## InGaP2 [Cm], at 1.5 GPa
GGA-PBEsol results
lattice constant a: 6.870 Å
lattice constant b: 11.94 Å
lattice constant c: 6.857 Å
density: 4.619 g/cm³
mean distance to the nearest neighbour: 2.384 Å
shortest distance from Ga to its first shell of neighbours: 2.321 Å

## KCoO2 [Cmme], (001)-plane biaxial strain: +3%, cell clamped out of plane
LDA results
magnetic moment: 0.0 μB/atom